Computed values

Calculations on the (V(Al) + S(N)) complex in wurtzite AlN (charge +1, spin 3/2, about Cs symmetry, nucleus: Al with 4 N at 1.88 to 1.90 Å, 1.9 Å from the atom with the most spin, mean of 2 alike) with hybrid DFT (HSE06) (remark: the ground state is unsure; the isotropic part lacks core polarization) yield a principal ²⁷Al hyperfine value (smallest in size) of -7.61 MHz, a principal ²⁷Al hyperfine value (middle in size) of -8.66 MHz and a principal ²⁷Al hyperfine value (largest in size) of -8.91 MHz.